NaAcPb2Se4 (I-4m2, No. 119) / r²SCAN / harmonic average of the effective mass of holes over crystal directions 0.323 m_0
TaPtSe2Te2 (P-3m1, No. 164), phosphorus dopant on a selenium site (P_Se), 1 out of 8 / LDA (remark: doubtful: it includes the strain energy of another functional's geometry) / ΔE_sub 0.23 eV
CuPt-ordered InP0.5As0.5(11-20) surface (R3m, No. 160), t_film = 4.2 Å / HSE06@PBE / theoretical direct band gap 2.340 eV
Nb2MoGe6(001) surface (C222, No. 21), t_film = 20.1 Å / r²SCAN / theoretical energy gap 0.00 eV
ScGaAlN3 (Cmc21, No. 36) / GGA-PBEsol / theoretical largest eigenvalue gap in the neighborhood of the Fermi level 2.949 eV / theoretical HOMO-LUMO gap 2.949 eV
manganese monoboride (Cmcm, No. 63), nickel dopant on a manganese site (Ni_Mn), 1 out of 12 / GGA-PBEsol / mean density of states in a window of roughly ±0.4 eV centred on E_F 0.649 states/eV per atom / spin polarization near the Fermi level 17.57 % / total spin magnetic moment of the cell 17.21 μB / largest local magnetic moment (spin contribution) 1.737 μB
Hf2TiSe4Te2 (Cm, No. 8), 2D form, 1 monolayer / optB88-vdW (remark: doubtful: it includes the strain energy of another functional's geometry) / E_form -1.06 eV/atom
Ca4HfPtO8 (P2/m, No. 10) / MACE-MPA-0 (machine-learned potential) / G_VRH 59.09 GPa / Young's modulus E in the Hill approximation 152.2 GPa / maximum phonon frequency at Γ (simulation cell) 626.2 cm^-1 / enthalpy of mixing ΔH_mix from the Pbam end members Ca2PtO4 and Ca2HfO4 3.666 meV/atom / polycrystalline Poisson's ratio ν (Hill average) 0.288 / speed of sound (longitudinal, polycrystalline) 5.761 km/s
Cd5ZnS5Te (P3m1, No. 156), neutral cadmium vacancy (V_Cd) (site 5 of 5), supercell size: 36 atoms / r²SCAN / mean radial displacement of the defect's first coordination shell (positive outward) -0.349 Å / largest host-atom relaxation distance 0.400 Å
TiTa2Ge6 (C222, No. 21) / PBEsol+DMFT / largest paramagnetic-state d-shell local moment at long times 0.089 μB / instantaneous d-shell moment (maximum over sites) 1.629 μB / quasiparticle mass enhancement 1/Z 1.041
Ba2AgCu (P-1, No. 2), neutral barium vacancy (V_Ba) (7-fold site), supercell size: 32 atoms / WC / mean density of states in a window of roughly ±0.4 eV centred on E_F 0.662 states/eV per atom
monazite-type lead selenate(001) surface, t_film = 7.0 Å / rev-vdW-DF2 / EA 4.26 eV
MgZn2SSe2 (I-4m2, No. 119) / SevenNet-0 (machine-learned potential) / bulk modulus 58 GPa
WNi2 (Immm), (110) surface, 4.2 Å film / GGA-PBEsol / γ_surf 2.64 J/m²
johachidolite CaAlB3O7, cadmium dopant on an aluminum site (Cd_Al), 1 out of 4 / r²SCAN / ΔE_sub 7.71 eV
Zr2Ta2Rh(110) surface (I4/mmm, No. 139), t_film = 9.4 Å / BLYP / mean density of states in a window of roughly ±0.2 eV centred on E_F 0.989 states/eV per atom
Ta2Nb5 (C2/m, No. 12), neutral tantalum vacancy (V_Ta), supercell size: 28 atoms / r²SCAN (remark: doubtful: the result may have an error that comes from the set-up or the analysis) / mean radial displacement of the defect's first coordination shell (positive outward) -0.031 Å
K2TlVSe4 (I-42m, No. 121) / OFR2 (remark: doubtful: it includes the strain energy of another functional's geometry) / E_form -0.93 eV/atom
MgLa2Co2 (P4/mbm, No. 127) / GGA-PBEsol / average volume per atom 21.2 A^3/atom
Mo2SSe2Te, neutral Mo vacancy (next to 2 S, 2 Se and 2 Te) in a sheet, 36-atom cell / r²SCAN / vertical height h between the lowest and highest atoms 3.648 Å / mean radial displacement of the defect's first coordination shell (positive outward) -0.001 Å / largest host-atom relaxation distance 0.146 Å
PbGeSn4S4TeSe (Cm, No. 8) / GGA-PBEsol (remark: doubtful: the cell and its end members may not have kept one structure) / enthalpy of mixing ΔH_mix from the Cm end members Pb2Sn4S4TeSe and Ge2Sn4S4TeSe 12.62 meV/atom
Fe5Ni (C2/m, No. 12) / GGA-PBEsol (remark: not the ground state) / minimum optical phonon frequency ω_min at the Γ point (imaginary modes negative) 135.4 cm^-1
PtCu2Ag3 (Cm, No. 8) / EAM (force field) (remark: doubtful: it relaxed to a cell whose proportions differ from the given one's by over 8%) / bulk modulus 135 GPa
Sr2Au2Sb (C2/m, No. 12), neutral antimony antisite on the gold site (Sb_Au), supercell size: 30 atoms / GGA-PBEsol (remark: doubtful: it relaxed to a cell whose proportions differ from the given one's by over 8%) / mean density of states in a window of roughly ±0.4 eV centred on E_F 0.447 states/eV per atom
ordered Sr0.8Ca0.2O(110) surface (I4/m, No. 87), t_film = 11.3 Å / r²SCAN+D4 / γ_surf 1.09 J/m²
ordered Mg0.25Cd0.75Te0.25Se0.75 (R3m, No. 160) / SCAN / harmonic average of the effective mass of holes over crystal directions 0.308 m_0 / enthalpy of mixing ΔH_mix from the P-43m end members MgCd3Te4 and MgCd3Se4 11.93 meV/atom
Ca4BiTe2Br (I4/mmm) / GGA-PBEsol / Debye characteristic temperature from elastic data 228.1 K
tsumoite (bismuth monotelluride), platinum dopant on a bismuth site (Pt_Bi) (site 2 of 3), 1 out of 18 / vdW-DF2 / total spin magnetic moment of the cell 0.998 μB / largest local magnetic moment (spin contribution) 0.227 μB
CaCo2B2N (I4/mmm, No. 139) / PET-OMat-S (machine-learned potential) (remark: without LO-TO splitting) / highest optical phonon frequency at Γ 1145 cm^-1
LaPdSn (Pnma, No. 62), zirconium dopant on a lanthanum site (Zr_La), 1 out of 8 / r²SCAN / lattice parameter a 7.642 Å / lattice parameter b 4.753 Å / c-axis length 7.947 Å / average of the 16 shortest interatomic distances from the doping site 3.444 Å / atomic volume change ΔΩ/Ω_0 -2.098 %
Y3IrNi2Al3 (P-62m, No. 189) / GGA-PBEsol / E_form -0.68 eV/atom
BeAg2SnTeS3 (P1, No. 1) / r²SCANh (remark: doubtful: it includes the strain energy of another functional's geometry) / enthalpy of mixing ΔH_mix from the I-4 end members BeAg2SnS4 and BeAg2SnTe4 22.24 meV/atom